Within PBEsol+DMFT, Hf2Nb2TiC5 (R3m) is found to have a largest lasting moment of a d shell in the paramagnet of 0.035 μB and a largest instantaneous moment of a d shell of 1.646 μB.